Simulation summary

Nb4Al2BC (space group P312)
functional: OFR2
DOS within ~0.4 eV of EF: 0.356 states/eV per atom

MgTaRuCu (space group F-43m)
functional: TASK
DOS within ~0.4 eV of EF: 0.601 states/eV per atom

Ag3AuIn8 (space group Ibam)
functional: BEEF-vdW
DOS within ~0.4 eV of EF: 0.367 states/eV per atom

W2V2S5Te3 (space group P3m1)
functional: HSE06+D3(BJ)
DOS within ~0.4 eV of EF: 0.085 states/eV per atom
DOS spin polarization near EF: 25.64 %
largest single-site spin moment (m_max): 1.189 μB

Y5ScNi2Zn4 (space group C2/m), +2% biaxial strain in the (001) plane
functional: r²SCAN
DOS within ~0.4 eV of EF: 0.649 states/eV per atom
strain energy per atom: 6.682 meV per atom
average of the two in-plane principal stresses (tension taken as positive): 2.578 GPa

La3Ni2O6 (space group I4/mmm)
functional: GAM
DOS within ~0.4 eV of EF: 0.609 states/eV per atom

CaCdCu4O6 (space group Pmm2), +1% biaxial strain in the (001) plane, other dimensions held
functional: PBEsol
DOS within ~0.4 eV of EF: 0.295 states/eV per atom
strain energy per atom: 1.498 meV per atom
average of the two in-plane principal stresses (tension taken as positive): 2.329 GPa

Ta2Ir5RuGe4 (space group I4/mmm), +0.8% biaxial strain in the (001) plane
functional: r²SCAN
DOS within ~0.4 eV of EF: 0.448 states/eV per atom
strain energy per atom: 2.652 meV per atom
average of the two in-plane principal stresses (tension taken as positive): 3.501 GPa

Ni7PdIn4 (space group P-6m2)
functional: TASK
DOS within ~0.4 eV of EF: 0.727 states/eV per atom

Ti2TaMo5 (space group P4_2/mmc)
functional: PBEsol
DOS within ~0.4 eV of EF: 1.017 states/eV per atom
E − E(I4/mmm ordering): 1.417 meV per atom

TaSn4S10 (space group P-3m1)
functional: rev-vdW-DF2
DOS within ~0.4 eV of EF: 0.169 states/eV per atom

Fe14CoNi (space group I4/mmm)
functional: r²SCAN
DOS within ~0.4 eV of EF: 0.518 states/eV per atom
DOS spin polarization near EF: -38.53 %
largest single-site spin moment (m_max): 2.711 μB